{"formula": "Pb2ZrTiO6", "sg": "R3m", "case": "Ni on Zr's site", "xc": "HSE", "remark": "this charge state isn't settled", "nearest-neighbour distance d_NN of Ni (neighbour: O), charge -3 [Å]": 2.00, "Ni off-site displacement, q = -3 [Å]": 0.13, "nearest-neighbour distance d_NN of Ni (neighbour: O), charge -4 [Å]": 1.82, "Ni off-site displacement, q = -4 [Å]": 1.19}
{"formula": "CHCHCCHCHC adsorbate on Pt(111)", "xc": "rev-vdW-DF2", "d_min(C–Pt), adsorbate C to surface Pt [Å]": 1.99, "longest C-C bond length in the adsorbate [Å]": 1.44}
{"formula": "bare molybdenum (110) substrate", "case": "band of the twist of CH2 bonded to C and Ru (mixed with the rock of CH2 bonded to C and Ru; the higher in wavenumber of 2 such; one mode per cell) at the reacting site after the step Ru(dmbd)(CO)3 → Ru(dmbd)(CO)2* + CO* (dmbd = 2,3-dimethylbutadiene), cell covering 1.1 square nanometres", "xc": "rev-vdW-DF2", "remark": "not checked against measurements; the product may have lower forms", "infrared band strength per cell for out-of-plane polarisation [km/mol]": 0.2}
{"formula": "amorphous-phase Al3O3N", "case": "one triplet O2 molecule, bottleneck geometry for a single cell: centre to nearest atom of the empty glass 1.4 Å, shortest guest–glass separation O···Al 2.03 Å", "xc": "rev-vdW-DF2 on r2SCAN+rVV10 geometries", "remark": "not checked against measurements; a learned potential made the glass; bonds of the glass change; the search can miss sites where the gas takes an electron or reacts; for the intact gas, which may also react with the glass; the gas reacts beyond the saddle; the gas is partly an ion, which semilocal DFT favours; some of the gas's spin passes to the glass", "percolation barrier for permeation through the glass, measured from the free gas [eV]": 4.09}
{"formula": "ZrSi2", "sg": "Cmcm", "case": "free-standing (110) slab, 1.19 nm thick,, 20-layer slab, Si-terminated on both sides, outermost Si–Si interlayer spacing 0.37 Å before relaxation, transport along [001] at 300 K", "xc": "PBEsol on rescaled r2SCAN geometries", "remark": "not checked against measurements", "width-normalized ballistic conductance at ΔE_F = -0.2 eV [G₀/nm]": 4.37, "width-normalized ballistic conductance at ΔE_F = -0.1 eV [G₀/nm]": 3.60, "width-normalized ballistic conductance at ΔE_F = +0.1 eV [G₀/nm]": 4.39, "width-normalized ballistic conductance at ΔE_F = +0.2 eV [G₀/nm]": 4.43}
{"formula": "Ru", "sg": "P6_3/mmc", "case": "random distribution of As on the Ru sublattice, concentration of 12.0 per 100 host sites, no thermal vibrations, isotropic average", "xc": "LDA + Kubo-Greenwood on PBEsol geometries", "ρ_0 [μΩ-cm]": 80.2, "residual resistivity per unit defect concentration [μΩ cm per % of sites]": 6.7}
{"formula": "the reaction RuH(PF3)4* → Ru(PF3)4* + H* on Al/Ru-terminated RuAl(110)", "xc": "optB88-vdW//rev-vdW-DF2", "remark": "the same calculation in rev-vdW-DF2 missed its lab check; the barrier may be too low, as DFT didn't follow the whole path", "forward activation barrier from the adsorbed reactant [eV]": 0.22}
{"formula": "the aqueous cleavage of the Si-Si bond of SiH(SiH3)F-SiH3 (a cluster model of silicon) by water (helped by NH3)", "case": "3 further explicit waters, etchant at 1 mol/L, associative path", "xc": "ωB97M-V/C-PCM//B3LYP-D4", "remark": "this method missed its lab check", "complexation free energy at 25 °C (reactant complex minus separated reactants) [kJ mol⁻¹]": 22.4, "ΔG‡(TS1) vs. separated reactants (Si–O formation + H transfer, 25 °C) [kJ mol⁻¹]": 27.1, "free energy ΔG of the reaction intermediate referenced to infinitely separated reactants (adduct, 25 °C) [kJ mol⁻¹]": 20.0, "free energy of the second transition state (Si–Si bond breaking with hydrogen transfer) with respect to the isolated reactants at 25 °C [kJ mol⁻¹]": 50.9, "ΔG_PC relative to isolated reactants (T = 25 °C) [kJ mol⁻¹]": -82.8}
{"formula": "monoclinic (P21/c) Hf0.5Zr0.5O2 with Si on 3.12% of the cation sites and Ce on 3.12% of the cation sites", "case": "stress-free, one quasi-random Hf15Zr15SiCeO64 cell", "xc": "r2SCAN+rVV10", "effective coordination number (ECN) of Ce": 6.5, "mean interatomic distance from Ce to its bonded neighbors [Å]": 2.241, "effective coordination number (ECN) of O": 3.2, "mean interatomic distance from O to its bonded neighbors [Å]": 2.107}
{"formula": "gaseous MoH2(CH3O)Cp(CO)2", "xc": "ωB97X-D3(BJ)", "remark": "a species has a lower, rearranged form", "permanent electric dipole moment (μ) [D]": 3.50}
{"formula": "Si vacancy–H complex near the HfO2/Si(001) interface", "case": "3.1 Å inside the Si from interface 1, where its top (001) surface meets HfO2", "xc": "HSE", "remark": "one site in one model; a metastable level; the passivant doesn't stay bonded at the defect; includes a wider rearrangement of the stack; the defect moves or rebonds away from this site; its depth differs with its charge; this method missed its lab check", "trap energy E_T − E_V for the +1/0 transition, referenced to the Si valence band [eV]": 0.93}
{"formula": "oxidation in aqueous solution of the Si-Si bond in SiF2-Si on an edge of a ten-silicon-atom cage capped with H, mimicking a (100) face, by H2O2 together with NH3", "case": "3 extra waters included explicitly, relative to the preassociated etchant at 1 M, multistep oxidation path", "xc": "ωB97M-V/SMD//B3LYP-D4", "remark": "this method missed its lab check; the change with temperature is unreliable", "overall free-energy barrier ΔG‡ (80 °C, largest climb from the reactants or any earlier minimum) [kJ mol⁻¹]": 41.9, "per-bond log10 TST rate (rate in s⁻¹) for 1 M preassociated etchant at T = 80 °C": 6.7}